First-principles data

monoclinic In3Ga3TeSe5 (Pm) was studied in PBE, where its mean distance from Te to its 6 nearest neighbours equals 2.986 Å and its mean distance from Se to its 6 nearest neighbours equals 2.903 Å.